NH2/NH-terminated amorphous Si3N4 (4.3 NH2/nm², 4.3 NH/nm²), Ge2H6 adsorbed, lateral cell area: 1.16 nm² | transition-state theory on r2SCAN+rVV10 (remark: not checked against measurements; one patch of a glass that a learned potential made; the slab has a lower form) | Arrhenius activation energy for molecular desorption (250 °C) 0.39 eV | log10 of the pre-exponential for desorption of the adsorbed molecule without reaction, in s⁻¹, at 250 °C 16.0 | log10(k_des/s⁻¹) for molecular desorption at 150 °C 11.4 | log10(k_des/s⁻¹) for molecular desorption at 250 °C 12.3 | log10(k_des/s⁻¹) for molecular desorption at 350 °C 12.9